Calculated properties

Crystal & System & Functional & Bond length from Co to the ligand's O on N [Å] & Bond length from Co to the ligand's carbonyl O [Å] & d$_{min}$(Co–OH2) [Å] & Maximum Co–O distance to coordinated water [Å] \\
\hline
Co(C$_{2}$H$_{4}$NO$_{2}$)(H$_{2}$O)$_{4}$⁺ (aq) & octahedral, quartet, ligand bound by 1 O on N and 1 carbonyl O, protonated at amide N; ligand, in any protonation state: acetohydroxamate & B3LYP-D4/C-PCM with no outer waters & 2.010 & 2.106 & 2.137 & 2.174 \\